Computed values

* monoclinic BCa₂P₂Ru₂ (C2/m, #12): DFT (r2SCAN) imaginary part of the interband dielectric function at 0.5 eV 19, imaginary part of the interband dielectric function at 0.75 eV 14, imaginary part of the interband dielectric function at 1 eV 12, imaginary part of the interband dielectric function at 1.25 eV 15, imaginary part of the interband dielectric function at 1.5 eV 14, imaginary part of the interband dielectric function at 2 eV 11
* Sc2Rh5InB2 (P4/mbm): DFT (r2SCAN) imaginary part of the interband dielectric function at 0.5 eV 40, imaginary part of the interband dielectric function at 0.75 eV 46, imaginary part of the interband dielectric function at 1 eV 33, imaginary part of the interband dielectric function at 1.25 eV 26, imaginary part of the interband dielectric function at 1.5 eV 24, imaginary part of the interband dielectric function at 2 eV 20